Q: What does r2SCAN give for fcc Ir symmetric tilt Σ5 (310)/[001] GB with Pd solute (lowest-energy site, one solute atom per 0.94 nm²)?
A: The shortest Pd-Ir distance from the solute is 2.75 Å, the Bader charge of the Pd solute is 0.09 e and the Voronoi volume of the Pd solute is 17.2 Å³.